Calculated properties

## InGaZnO4 (amorphous, quench rate = 3 K/ps), O atom (neighbours Ga at 1.84 Å (which has 4 O), Zn at 1.99 Å (4 O), Zn at 2.05 Å (4 O), Zn at 2.10 Å (4 O)), pristine structure from quench run 3, 1 eV line broadening, absolute energy scale set by the measured peak of ZnO
r²SCAN with half a core hole results
remark: not checked against measurements; a learned potential made the glass
peak cross-section of the O K-edge absorption (1st of 3 peaks): 1.20 Mb
peak cross-section of the O K-edge absorption (2nd of 3 peaks): 1.15 Mb
peak cross-section of the O K-edge absorption (3rd of 3 peaks): 0.61 Mb

## wurtzite AlN doped with 33.3% Sc on the cation sites, (0001) film, -3% biaxial strain, one Al32Sc16N48 SQS
r2SCAN results
remark: the same calculation in r2SCAN+rVV10 missed its lab check
optical permittivity perpendicular to c: 4.93
optical permittivity along c: 5.13